Computed values

Ni2Sn3 (P-3m1) by GGA-PBEsol => bulk modulus B 95 GPa
Pt2Ag (P-3m1) by HSE => V/N 15.7 Å3/atom
Mg4Ru2CuAg (P4/mmm), 1 + 1 superlattice by rMS-RPBEl (remark: doubtful: it includes the strain energy of another functional's geometry) => formation enthalpy 0.01 eV atom⁻¹
HfTiCo2Pd2In2 (P4/nmm), m/n superlattice, m = 2, n = 2 by PET-OMat-S (machine-learned potential) => Voigt–Reuss–Hill shear modulus 41.25 GPa, Young's modulus (Voigt–Reuss–Hill average) 112.8 GPa, elastic stiffness coefficient c11 196.5 GPa, elastic stiffness coefficient c12 85.49 GPa, elastic stiffness coefficient c13 138.1 GPa, elastic stiffness coefficient c33 165.5 GPa
Mn2CoNiSi2 (P21/c), m/n superlattice, m = 2, n = 2 by PET-OMat-S (machine-learned potential) => V/N 12.0 Å3/atom
YZnAsO (P4/nmm) by SevenNet-l3i5 (machine-learned potential) => formation enthalpy -1.82 eV atom⁻¹
In2NbVO8 (Amm2), m/n superlattice, m = 1, n = 1 by MVS (remark: doubtful) => electron band mass 3.86 m_e
CdI2-type HfTe2 by r2SCAN+D3(BJ) => V/N 30.8 Å3/atom
InSb2Se, sheet, two layers, turned 180°, Sb over Se by rVV10 (remark: doubtful) => bilayer binding energy 0.430 J m-2
MoIrCo2 (Ama2) by PBEsol+DMFT => highest long-lived on-site d-electron moment in the paramagnetic (PM) phase 0.391 μB, largest instantaneous d-shell magnetic moment 1.772 μB, quasiparticle mass renormalisation 1.536
Y4PdPtAl2 (Pmm2), m/n superlattice, m = 2, n = 2 by PET-OMat-S (machine-learned potential) => formation enthalpy -0.74 eV atom⁻¹
TlRbLi2Se2 (P4mm) by GGA-PBEsol => electron band mass 0.61 m_e